Simulation summary

With GGA-PBEsol, we obtain for the (110) surface plane of Hf5Pd3 [P4/mmm] (9.1 Å thin film) an electronic density of states near the Fermi level (within about 0.2 eV) of 0.884 states/eV per atom. Calculations on the (001) surface plane of BaPd4B [Pnma] (17.9 Å thin film) with v2-sregTM yield an electronic density of states near the Fermi level (within about 0.2 eV) of 0.294 states/eV per atom. With r2SCAN+rVV10, we obtain for Ni6Zn2N [Fm-3m] an electronic density of states near the Fermi level (within about 0.2 eV) of 0.642 states/eV per atom. With GGA-PBEsol, we obtain for NaFeP [P4/nmm] an electronic density of states near the Fermi level (within about 0.2 eV) of 0.401 states/eV per atom, a Hill shear modulus of 42.31 GPa, an isotropic Young's modulus in the Voigt–Reuss–Hill (VRH) scheme of 101.0 GPa, a C11 of 161.9 GPa, a C12 of 57.57 GPa and a C13 of 28.00 GPa. With r²SCAN, we obtain for the (0001) surface of Mg2PtSn [P63/mmc] (16.9 Å film) (remark: doubtful) an electronic density of states near the Fermi level (within about 0.2 eV) of 0.284 states/eV per atom. With r²SCAN, we obtain for the (010) surface plane of AuSn3Sb [P2_1/c] (8.9 Å thin film) an electronic density of states near the Fermi level (within about 0.2 eV) of 0.390 states/eV per atom. With WC, we obtain for a (0001) slab of NbAu4 (~12 Å slab cut parallel to {111} of the cubic parent structure, with Ag occupying the outermost Au sites) an electronic density of states near the Fermi level (within about 0.2 eV) of 0.498 states/eV per atom. Calculations on the (100) surface of CaCoSb2 [P4/nmm] (8.5 Å film) with HISS yield an electronic density of states near the Fermi level (within about 0.2 eV) of 0.273 states/eV per atom, a spin polarization near the Fermi level of -5.96 % and a maximum local spin moment of 2.002 μ_B.